Calculated properties

When Pd2CuAu (space group P4/mmm) is calculated with EAM (force field), the bulk modulus is 166 GPa.
When TaNiSi (space group F-43m) (under an applied pressure of 20 GPa) is calculated with HSE06, the average volume per atom is 14 Å^3/atom.
When HfZr3CN3 (space group Pmm2) is calculated with HSE06, the calculated energy gap is 0.0 eV.
When CaPdF5 (space group C2/c) is calculated with HSE06, the calculated energy gap is 0.0 eV.
When SnSbAs2 (space group Cm) is calculated with PBEsol+SOC (remark: doubtful: it includes the strain energy of another functional's geometry), the heat of formation is 0.0 eV per atom.
We ran HSE06 on CoIr3Sb4Te4 (space group R3) (ε_biax = -1.2% in the (0001) plane) and found that its lattice parameter a is 8.889 Å, its unit-cell parameter c is 11.12 Å, its D_calc is 10.69 g cm⁻³, its average nearest-neighbor distance is 2.585 Å, its minimum first-shell distance around Te is 2.572 Å and its distance from tellurium to the furthest atom in its first coordination sphere is 2.785 Å.
We ran r2SCAN+D3(BJ) on HfZr3Se6Te2 (space group P3m1) (+1.5% biaxial strain in the (0001) plane, other dimensions held) and found that its lowest zone-center optical phonon frequency (negative if imaginary) is 14.58 1/cm.
When PbSi3CGe3 (space group Pmm2) is calculated with PBEsol, the electronic density of states near the Fermi level (within about 0.2 eV) is 0.025 states/eV per atom, the VRH shear modulus G is 51.58 GPa, the VRH Young's modulus is 127.7 GPa, the Hill-averaged Poisson ratio is 0.237, the polycrystalline longitudinal elastic wave velocity v_l is 5.288 km s⁻¹ and the v_t (polycrystal) is 3.103 km s⁻¹.